Calculated properties

Al4PAs3 (I-42m), neutral Al antisite on the As site (site 2 of 2), 64-atom cell / DD-r²SCANH / total spin moment per cell: 2 μB / largest local spin magnetic moment μ_spin: 0.216 μB
calcium cobalt vanadium oxide (CaCo3V4O12) (Im-3), neutral vanadium vacancy defect, 40-atom cell / HSE06 (remark: doubtful: the cells may be in different spin or electronic states, so their differences needn't come from the stated change) / total spin moment per cell: 21 μB / largest local spin magnetic moment μ_spin: 2.605 μB
Cu2HgSnS2Se2 (Fmm2), Cl substituting for Se, 12.5% Cl / PBEsol (remark: doubtful: the moment doesn't fit the electron count, so bands are partly filled on this k-mesh) / total spin moment per cell: 0.809 μB / largest local spin magnetic moment μ_spin: 0.090 μB
MgCdHgTe3 (P-4m2), neutral Cd vacancy, 24-atom cell / PBEsol (remark: doubtful) / total spin moment per cell: 0.272 μB / largest local spin magnetic moment μ_spin: 0.047 μB
zincblende zinc oxide, Co incorporated on the Zn sublattice, 1 in 16 / PBEsol / total spin moment per cell: 3.074 μB / largest local spin magnetic moment μ_spin: 2.489 μB
potassium silver aluminum fluoride (KAg2AlF6) (R-3), Pb incorporated on the Al sublattice, 1 in 4 / PBEsol / total spin moment per cell: 1 μB / largest local spin magnetic moment μ_spin: 0.142 μB
α-vanadium pentoxide (Pmmn), Na incorporated on the vanadium sublattice, 1 in 8 / r²SCAN / total spin moment per cell: 2 μB / largest local spin magnetic moment μ_spin: 0.853 μB
Sc-Co-Zn compound Sc5CoZn4 (P4/mmm), Al incorporated on the Zn sublattice (8-fold site), 1 in 16 / PBEsol (remark: doubtful) / total spin moment per cell: 1.304 μB
CsLiHgSe2 (I-4m2), Co substituting for Li, 1 in 5 / r²SCAN (remark: doubtful: the moment doesn't fit the electron count, so bands are partly filled on this k-mesh) / total spin moment per cell: 2.895 μB / largest local spin magnetic moment μ_spin: 2.403 μB
strontium gadolinium oxide (Sr3Gd4O9) (R3), neutral Sr vacancy defect (site 1 of 3), 32-atom cell / PBEsol / total spin moment per cell: 54 μB / largest local spin magnetic moment μ_spin: 6.849 μB
CrGaF4 (C2/c), Ge substituting for Ga, 1 in 6 / r²SCAN / total spin moment per cell: 19 μB / largest local spin magnetic moment μ_spin: 2.724 μB
PZT 50/50 (R3m), Sb incorporated on the Pb sublattice (site 2 of 2), 1 in 8 / r²SCAN / total spin moment per cell: 1 μB / largest local spin magnetic moment μ_spin: 0.182 μB
cesium hafnium bromide (CsHf2Br9) (P2/c), Te incorporated on the Br sublattice (site 2 of 5), 1 in 36 / PBEsol / total spin moment per cell: 1 μB / largest local spin magnetic moment μ_spin: 0.483 μB
NiO (R-3m), Nb substituting for Ni, 1 in 26 / PBEsol (remark: doubtful: the moment doesn't fit the electron count, so bands are partly filled on this k-mesh) / total spin moment per cell: 1.703 μB / largest local spin magnetic moment μ_spin: 1.288 μB
magnesium indium chromium sulfide (Mg2InCr3S8) (R-3m), vanadium incorporated on the Cr sublattice, 1 in 6 / LDA (remark: not the ground state; doubtful: the run may have ended in a false, metastable or unconverged electronic or spin state) / total spin moment per cell: 15.04 μB / largest local spin magnetic moment μ_spin: 3.239 μB
barium strontium titanium oxide (Ba2SrTi3O9) (Cmm2), neutral O vacancy defect (site 2 of 4), 30-atom cell / TASK / total spin moment per cell: 1.964 μB / largest local spin magnetic moment μ_spin: 0.257 μB